interstitial H near the interface of Al2O3 on cation-terminated In0.5Ga0.5As(001), 4.3 Å into the In0.5Ga0.5As from interface 1, the upper cation-terminated (001) face of In0.5Ga0.5As against Al2O3, bonded to 1 As at charge +1, bonded to 1 Ga at charge -1 / r2SCAN meta-GGA (remark: one site in one model; one charge is only metastable; its depth differs with its charge; the same calculation in HSE06 missed its lab check) / transition level above valence band of In0.5Ga0.5As (+1/0) 0.81 eV / transition level above valence band of In0.5Ga0.5As (+1/-1) 0.50 eV